First-principles data

1. Mg at the Σ5 symmetric tilt grain boundary with [001] tilt axis and (210) GB plane in bcc Mo, 1 solute atom per 0.89 nm²: r2SCAN (remark: this method missed its lab check) segregation energy at the most stable site, relative to a substitutional site in bulk Mo (negative = favorable segregation) -0.64 eV